Computed values

According to HISS, Cs2 H4 Mg1 (I4/mmm, tetragonal) has a calculated smallest direct gap of 4.691 eV. At the PBEsol level, As4 Ge1 Si1 Zn2 (I-4, tetragonal) shows a lowest optical phonon at the zone centre (negative if imaginary) of 69.25 cm⁻¹. According to HSE06, LaNiPtGa (R3m) has a calculated band gap of 0.00 eV. At the PBEsol+SOC level, Au1 Ca1 Ga1 La1 (F-43m, cubic) shows a density of states within about 0.2 eV of the Fermi level of 0.659 states/eV per atom. According to PET-OMAD-S (machine-learned potential), C4 N2 Ti1 V5 (C2, monoclinic) has a transverse speed of sound in a polycrystal of 5.380 km/s and an elastic Debye temperature of 859.9 K. According to PET-MAD-S 1.6 (machine-learned potential), Mg1 O4 Zn3 (Cmmm, orthorhombic) (uniaxially strained by -0.8% along [100]) has a mean lattice thermal conductivity at 300 K of 10.16 W/(m K) and a mean lattice thermal conductivity at 300 K with a single isotope of each element of 10.31 W/(m K). According to r2SCAN, As1 Li2 Mg2 P1 (P-4m2, tetragonal) (SL with (m, n) = (1, 1)) has a mean lattice thermal conductivity at 300 K of 7.816 W/(m K), a lattice thermal conductivity across the c axis at 300 K of 8.063 W/(m K), a lattice thermal conductivity along the c axis at 300 K of 7.323 W/(m K) and a mean lattice thermal conductivity at 300 K with a single isotope of each element of 7.998 W/(m K). According to PBEsol, Be1 Cu2 (I4/mmm, tetragonal) (remark: doubtful) has a mean Fermi velocity of 9.841 10⁵ m/s. At the HSE06 level, HfTi2B6 (P6/mmm) shows a volume of 8.9 Å³/atom. According to HSE12s, C2 Ge3 Sn1 (Cm, monoclinic) (under 2 GPa pressure) has a density of states within about 0.2 eV of the Fermi level of 0.250 states/eV per atom. At the PBEsol level, H5 Rb2 Y1 (I4mm, tetragonal) shows a volume of 31.5 Å³/atom. According to HSE06+D3, AlBiCl6 (P312) has a calculated smallest direct gap of 4.684 eV. According to PET-OMAD-S (machine-learned potential), Ca1 Cd1 Cu1 La1 (F-43m, cubic) (remark: without LO-TO splitting) has a highest zone-center phonon of 169 cm-1. At the r2SCAN level, TaIr5 (Cmmm) (+1.5% biaxial strain in the (001) plane, other dimensions held) shows a lowest optical phonon at the zone centre (negative if imaginary) of 104.4 cm⁻¹. At the PET-OMat-S (machine-learned potential) level, Al1 H6 K2 Li1 (Fm-3m, cubic) (+1.6% biaxial strain parallel to (001)) shows a volume of 12.2 Å³/atom. According to LDA, Ir1 Pt1 Sn4 (P4/mmm, tetragonal) (remark: doubtful: it includes the strain energy of another functional's geometry) has an energy of mixing from PtSn2 and IrSn2 in the Fm-3m structure of -28.08 meV/atom.